Computed values

compound	symmetry	case	functional	remark	minimum hydrogen ion kinetic energy to reach the recoil threshold for any stable defect [eV]	minimum helium ion kinetic energy to reach the recoil threshold for any stable defect [eV]	minimum boron ion kinetic energy to reach the recoil threshold for any stable defect [eV]	minimum fluorine ion kinetic energy to reach the recoil threshold for any stable defect [eV]	minimum argon ion kinetic energy to reach the recoil threshold for any stable defect [eV]	minimum arsenic ion kinetic energy to reach the recoil threshold for any stable defect [eV]
AlAs	F-43m	knocked-on arsenic atom, coordination 4 Al, 144-atom box, 0 K, recoil angle ≈3° to [111] and 68° to a PKA-to-neighbor bond vector, impact parameter b = 2.1 Å for Al 4.2 Å ahead	r²SCAN molecular dynamics	not checked against measurements; the damage lies in a narrow window, as a stronger kick left none; from the kinematics of one head-on collision with a free atom	261	71.1	31.1	21.2	15.1	13.7
AlF3	-	knocked-on aluminum atom, α-AlF3, 6-fold F-coordinated knock-on atom, 176-atom supercell, 0 K, kick direction about 3° from [10-10], 40° from the nearest bond, impact parameter 1.1 Å to the F atom 1.4 Å ahead	r²SCAN molecular dynamics	not checked against measurements; a lower window of damage may have been missed; from the kinematics of one head-on collision with a free atom	558	172	94.9	79.9	80.5	99.5
MoS2	-	knocked-on molybdenum atom, 2H, bonded to 6 S, 150-atom periodic cell, 0 K, lattice optimised with r2SCAN+rVV10, four-index PKA direction [0.69 0.31 -1 -0.51], 31° from the closest bond, path 1.2 Å from the S atom lying 2.1 Å ahead	r²SCAN molecular dynamics	not checked against measurements; from the kinematics of one head-on collision with a free atom	525	140	59.3	39.1	26.0	21.9